Within HSE06 on r²SCAN geometries, an In atom (bonded to 5 O and 1 H; to 6 O without the defect; 1.99 Å from the defect) at an O vacancy holding one H (charge -1; as H on metal; the missing O was bonded to 2 In and 2 Zn; nearest metals Zn at 2.1 Å, In at 2.2 Å, In at 2.3 Å, Zn at 2.3 Å and Ga at 3.4 Å) in amorphous InGaZnO4 of low density (5.24 g/cm³) (remark: such values missed their lab check, which had only other elements; a learned potential made the glass; it may ionize in a larger cell; metals trap two of the electrons, and in HSE06 such forms are almost never as stable as charge +1) is found to have a quadrupole coupling C_Q of ¹¹⁵In of -178 MHz.